| compound | symmetry | system | experiment | functional | remark | result |
|---|---|---|---|---|---|---|
| monoclinic PbBaF6 | C2/m | - | - | r²SCAN+rVV10 | - | energy relative to the most stable decomposition products 30 meV/atom |
| triclinic Ni9Zn3Na4O16 | P-1 | - | - | r²SCAN | the magnetic order is undecided | net magnetization 0.2 Bohr magnetons per atom |
| orthorhombic Cs3AsO4 | Pnma | - | Cs3AsO4 (phase not stated): formation enthalpy = -1668.5 kJ/mol (298.15 K) | r²SCAN+rVV10 | - | formation energy from the elements -1.9 eV atom⁻¹ |
| tetragonal PdKH4 | P4/mmm | wavelength: 633, thickness: 10 | - | r²SCAN+rVV10, for the best-conducting or the mean polarisation | - | lowest plasmon energy for the most conductive or the average polarisation 4.63 eV; ħω at interband Im ε = 1 (best-conducting or mean polarization) 0.95 eV |
| rhombohedral Pt3IrSr4P4 | R3 | - | - | phonons alone in r²SCAN, at 300 K | - | electron λ_mfp(300 K) 1.4 nm |
| orthorhombic GaOs3SiP | P212121 | - | - | r²SCAN | - | ρ_calc 13.89 g cm⁻³; energy relative to the most stable decomposition products 134 meV/atom; atomization energy per atom 6.08 eV atom⁻¹ |
| monoclinic In3ICl2 | C2/m | - | - | an optimally tuned hybrid (PBE-based) | - | tuned SR EXX fraction 34.7 %; spread Ω of the Wannier function used in the optimal tuning 3.01 Å² |
| AlAsO4 | P3121 | - | density = 3.25 g/cm³ | r²SCAN | - | ρ_calc 3.34 g cm⁻³; energy relative to the most stable decomposition products -91 meV/atom; atomization energy per atom 5.15 eV atom⁻¹ |
| chalcopyrite MgSiN2 | - | - | - | HSE | - | formation energy from the elements -1.2 eV atom⁻¹ |
| tetragonal TcThPO | P4/nmm | - | - | r²SCAN | - | ρ_calc 9.50 g cm⁻³; energy relative to the most stable decomposition products 3 meV/atom; density of states at the Fermi level 0.43 per eV per atom |
| triclinic SnI3Cl3 | P-1 | - | - | an independent-particle absorption spectrum (r²SCAN+rVV10, shifted to HSE06's gap) | - | optical birefringence at 589 nm 0.792; refractive index at a wavelength of 589 nm 2.54; calculated blueshift of the optical absorption onset from the electronic band gap 0.21 eV |
| RbAlO2 | I-42d | - | - | r²SCAN | - | net magnetization 0.0 Bohr magnetons per atom |
| orthorhombic Pt3Nb5 | Fmmm | - | - | r²SCAN | - | ρ_calc 12.90 g cm⁻³; atomization energy per atom 6.67 eV atom⁻¹; density of states at the Fermi level 0.917 per eV per atom |
| tetragonal Zn3Li2SiAs4 | I-42m | - | - | HSE | - | calculated band gap 1.4 eV |
| HgMoO4 | C2/c | - | - | r²SCAN+rVV10 | - | ρ_calc 7.44 g cm⁻³; energy relative to the most stable decomposition products -68 meV/atom; atomization energy per atom 4.64 eV atom⁻¹ |
| tetragonal PtBe2Se3 | P-4m2 | - | - | r²SCAN | - | atomic volume 19 Å³/atom |
| LuPd2Sn | Fm-3m | - | superconducting temperature = 3.11 K (BiF3 type) | anisotropic Eliashberg theory in PBEsol | - | anisotropic Eliashberg Tc 2.4 K |
| monoclinic VRbB2O6 | Cc | - | - | LDA | - | maximum thickness-shear electromechanical coupling coefficient k² 12.7 %; maximum effective transverse piezoelectric coefficient e31,f 0.75 C/m2; maximum energy harvesting figure of merit e31,f²/ε 9.0 GPa |
| hexagonal Sr7H12Br2 | P-6 | - | - | r²SCAN | - | atomic volume 17 Å³/atom |
| orthorhombic AlZn2Li | Pmmn | - | - | isotropic Eliashberg theory in PBEsol | - | superconducting critical temperature Tc from the isotropic Eliashberg equations 0.0 K |
| K2SnGeH6 | P21/m | - | - | G0W0@r²SCAN (with r²SCAN's spin-orbit coupling added) | - | calculated smallest direct gap from G0W0 with spin-orbit coupling 3.81 eV; calculated Eg,dir − Eg (G0W0+SOC) 0.00 eV |
| monoclinic NbLiK2O4 | C2/m | - | - | the static χ⁽²⁾, static, by perturbation theory | - | maximum static SHG coefficient for parallel polarizations 0.00 pm/V; powder-averaged static SHG coefficient 0.00 pm/V |
| hexagonal Bi2RuHf6 | P-62m | - | - | r²SCAN | - | net magnetization 0.0 Bohr magnetons per atom |
| ThCl4 | I41/a | - | - | r²SCAN+rVV10 | - | calculated Kane energy EP of the lowest direct interband transition 0.00 eV |